Computed values

Al2O3/Al0.25Ga0.75N(0001) stack, Al atom (bonded to 5 O at 1.81 to 1.98 Å and 1 F at 2.10 Å; bonded to the added F; 1.8 Å into the amorphous Al2O3 from the interface at the Ga face (0001) of Al0.25Ga0.75N) at an O vacancy with added F (charge +1; 0.8 Å into the amorphous Al2O3 from the interface at the Ga face (0001) of Al0.25Ga0.75N) in a stack by PBEsol ΔSCF on HSE06 geometries (remark: atoms' shifts narrowly missed their lab check; one small model of the interface; the glass has partly ordered; the frozen core made Al's shifts 12% off in test molecules) -> core-level Al 2p binding-energy shift (relative to the same atom without the defect) 0.85 eV, initial-state part of the Al 2p shift (relative to the same atom without the defect) 0.79 eV, final-state (screening) part of the Al 2p shift (relative to the same atom without the defect) 0.06 eV
clean Ir(111) surface, W atom (in F5W; bonded to 5 F, and to Ir of the surface) of the adsorbed product of the step WF6 → WF5* + F*, θ = 0.98 nm⁻² by r²SCAN on r²SCAN+rVV10 geometries (remark: the product may have lower forms) -> Bader charge of W (ground state) 2.87 e, Bader charge of W (with the core hole, counting its charge) 2.48 e, adsorbate's gain of Bader electrons with the core hole (which overstates the charge transfer) 1.19
Si3N4(10-10) (β phase, NH2: 4.5 nm⁻², NH: 4.5 nm⁻²), surface N atom (bonded to 2 H and Si, and to Al of the adsorbate; donating an H bond to N; level with the adsorbate-free surface's top heavy atom; one of 2 alike) beside intact adsorbed AlCl3, θ = 0.76 nm⁻² by r²SCAN on r²SCAN+rVV10 geometries -> Bader charge of N (ground state) -1.75 e, Bader charge of N (with the core hole, counting its charge) -1.51 e
SiH2CH3 adsorbed on Ni-terminated δ-Ni2Si(100) (axes b < a < c) precovered with 5.7 Cl per nm², 1.05 nm² cell by rev-vdW-DF2 (remark: the layer rearranges into a higher form than its reference, and a lower one may exist) -> net Bader charge on the adsorbate 0.28 e, work function change on adsorption -0.54 eV, highest harmonic wavenumber of the adsorbate 3058 cm-1
the reaction CCC* → C2* + C* on Ni(111) by RPBE//rev-vdW-DF2 (remark: the surface itself rearranges) -> activation barrier from the adsorbed reactant 1.58 eV
InGaZnO4 (P2/m), N on O's site next to a vacancy of Zn, with its cations ordered, on the O site with 2 Ga + 2 Zn neighbours at a mean 2.03 Å, net spin 0 μB at charge -1 and 1 μB at charge -2, in a metastable form at charge -1 by HISS + one-dimensional multiphonon theory with HSE06 coupling (remark: one charge is never the lowest (negative U); a lower electronic state was found; near or past the s-wave limit, so it only shows fast capture; such values missed their lab check badly, and real capture can be far faster) -> direct multiphonon capture cross-section at 300 K (hole capture at charge -2) 1.5e-13 cm²
N dangling bond back-bonded to two Si with H added, near the interface of Si3N4 with the polar faces of GaN, interface 2, GaN (000-1) (N face)/amorphous Si3N4, d = 2.5 Å into the Si3N4 by r2SCAN (remark: one site in one model; a lower structure may be missing; not checked against measurements) -> passivation reaction energy (negative if exothermic) exchanging atoms with H2 molecules (Fermi level at mid-gap of GaN) -1.77 eV
amorphous ternary oxide containing gallium and zinc in a mole ratio of 1 to 2, O atom (bonded to 1 Ga and 3 Zn; 3.74 Å from the defect) at an O vacancy (charge +2; the missing O was bonded to 4 Zn; nearest metals Zn at 1.9 Å, Zn at 2.1 Å, Zn at 2.4 Å, Zn at 3.0 Å and Zn at 3.3 Å) by HSE06 on r²SCAN geometries (remark: such values missed their lab check; a learned potential made the glass) -> quadrupole coupling C_Q of ¹⁷O 3.45 MHz
AlIr (#221), vacancy-mediated migration of Re, Al-site substitutional–vacancy pair, vacancy also on the Al site by RPBE on r²SCAN geometries (remark: not checked against measurements) -> solute-vacancy binding energy (positive if they attract) 0.14 eV
aqueous-phase scission of the germanium–silicon bond in GeH2F-SiH3 (a molecular model for SiGe) by the HF2⁻ ion, microsolvated by 3 extra waters, 1 mol/L etchant, associative route by PBE0-D3(BJ)/SMD//B3LYP-D4 (remark: this method missed its lab check; rough, as its top isn't a saddle; ωB97M-V's barriers for Ge and SiGe are far above those from measured etch rates) -> Gibbs energy barrier at 25 °C (largest rise from the reactants or any minimum reached first) 152.9 kJ/mol, log10 of the Eyring rate per bond in s⁻¹ (25 °C, 1 mol/L of etchant) -14.0
Cl-terminated Ge(001)-(2×1), reaction GeH2(g) + Cl* → GeH2Cl* (insertion in a surface bond) at a surface Sn atom next to Ge, 2.56 nm² slab cell by ωB97M-V//r²SCAN+rVV10 (remark: not checked against measurements) -> adsorption energy before reaction (negative if bound) -1.24 eV, reaction energy (from the separated reactants to the product) -2.16 eV
reaction AlH(Cp)* → Al(Cp)* + H* on Al-terminated NiAl(100) by rev-vdW-DF2 -> Al-H distance in the transition state (breaking bond) 2.78 Å, magnitude of the transition state's imaginary frequency (rigid slab) 550 cm-1, net Bader charge on the adsorbate in the transition state -3.20 e, zero-point correction to the forward barrier -0.08 eV
the reaction CH3CH2I* → C2H5* + I* on Rh(111) precovered with 9.9 CO per nm², 1.01 nm² cell by optB88-vdW//rev-vdW-DF2 (remark: the same calculation in rev-vdW-DF2 missed its lab check on clean surfaces' barriers; any barrier to entering the layer is left out) -> energy of the transition state relative to the gas-phase reactant -0.01 eV
the aqueous cleavage of the Ge-Si bond of Ge(SiH3)3-SiH3 (a cluster model of SiGe) by F⁻ with NH4⁺, 3 further explicit waters, etchant at 1 mol/L, its parts already together, direct path with no adduct by ωB97M-V/SMD//B3LYP-D4 (remark: this method missed its lab check; a lower path may exist; ωB97M-V's barriers for Ge and SiGe are far above those from measured etch rates) -> Gibbs energy barrier at 25 °C (largest rise from the reactants or any minimum reached first) 191.3 kJ/mol, log10 of the Eyring rate per bond in s⁻¹ (25 °C, 1 mol/L of preassociated etchant) -20.7
reaction WH2Cp2* + O* → WH2(cyclo[CCHCHCHCH])(Cp)* + OH* on W(110) by harmonic transition-state theory on rev-vdW-DF2 (remark: this method missed its lab check on barriers; an adsorbate's ring lies on the surface, and has nearly left its metal) -> log10 of the forward rate constant in s⁻¹ (200 °C, per site at unit coverages) -2.2, log10 of the forward rate constant in s⁻¹ (300 °C, per site at unit coverages) 0.5, log10 of the forward rate constant in s⁻¹ (400 °C, per site at unit coverages) 2.4, log10 of the backward rate constant in s⁻¹ (300 °C, per site at unit coverages) 4.6
4H-SiC, C monovacancy adjacent to H at an interstitial site, C_h site, net magnetic moment 1 μB at q = +2 and 0 μB at q = +1, not the lowest-energy form but a metastable one at q = +1 by DD-r²SCAN + one-dimensional multiphonon theory with HSE06 coupling (remark: one charge is never the lowest (negative U); other routes probably dominate; such values missed their lab check badly, and real capture can be far faster) -> direct multiphonon capture cross-section at 300 K (hole capture at charge +1) 1.3e-20 cm²